Calculated properties

[HSE06] diamond-cubic germanium, In at a substitutional site next to a vacancy, at the measured lattice, charge -2, spin 1/2, about C2h symmetry, nucleus: Ge with 4 Ge at 2.45 to 2.48 Å, 4.16 Å from the atom with the most spin, mean of 4 alike (remark: probably depends on the cell's size; sensitive to the k-mesh; the isotropic part lacks core polarization): a_iso(⁷³Ge) = -2.13 MHz, ⁷³Ge anisotropic hf coupling A_aniso (A∥ = A_iso + 2A_aniso) = -0.74 MHz
[HSE06] α-quartz germania, Mg-on-Ge substitution, charge -1, spin 1/2, about C2 symmetry, nucleus: Ge with 4 O at 1.73 to 1.74 Å, 4.43 Å from the atom with the most spin, mean of 2 alike (remark: the isotropic part lacks core polarization): a_iso(⁷³Ge) = 0.71 MHz, ⁷³Ge anisotropic hf coupling A_aniso (A∥ = A_iso + 2A_aniso) = 0.02 MHz
[HSE06] zinc-blende SiGe (F4̄3m), Pd-on-Si substitution, an ordered alloy, charge -1, spin 1/2, about C1 symmetry, nucleus: Ge with 4 Si at 2.40 Å, 5.96 Å from the atom with the most spin (remark: not the lowest state that a search found; the ground state is unsure; sensitive to the k-mesh; the isotropic part lacks core polarization): a_iso(⁷³Ge) = -14.8 MHz, ⁷³Ge anisotropic hf coupling A_aniso (A∥ = A_iso + 2A_aniso) = -1.52 MHz